Computed values

| formula | space group | case | functional | ionization energy [eV] |
|---|---|---|---|---|
| MgZnO2 | Pmc21 | (010) surface, 11.2 Å film | PBEsol | 5.20 |
| Tl4InBr5 | #87 | (110) facet, film 14.6 angstroms in thickness | vdW-DF2 | 5.30 |